Computed values

rhombohedral Cu1 O6 Ru1 Sr2 [R3, rhombohedral] was studied in optB88-vdW, where its DOS near EF (about ±0.4 eV) equals 0.553 states/eV per atom, its spin polarization near the Fermi level equals 40.03 % and its maximum site-projected spin moment equals 0.958 μB.
Barium at the lanthanum position in trigonal Ge2 Ir2 La1 Mg1 [P-3m1, trigonal] (1 in 6) was studied in HSEsol, where its DOS near EF (about ±0.4 eV) equals 0.371 states/eV per atom.